bismuth monoselenide (BiSe) [Fm-3m] by PET-OMAD-S (machine-learned potential) (remark: doubtful: it includes the strain energy of another functional's geometry) => energy relative to the P-3m1 phase 124.5 meV atom⁻¹
zinc blende Si0.5Sn0.5 by TPSS (remark: doubtful: it includes the strain energy of another functional's geometry) => energy relative to the P-3m1 phase -92.93 meV atom⁻¹